Computed values

Crystal, Symmetry, Method, Remark, Energy relative to the composition-weighted average of ZnTe and ZnS in their R-3m forms [meV per atom]
Zn2TeS, P1, LDA, doubtful: it includes the strain energy of another functional's geometry, 18.18